compound & space group & method & remark & energy of mixing from CaZnSi and CaCdSi in the P63/mmc structure [meV/atom] \\
\hline
Ca$_4$Zn$_3$CdSi$_4$ & Imm2 & DFT (PBEsol) & doubtful: the cell and its end members may not have kept one structure & 9.548 \\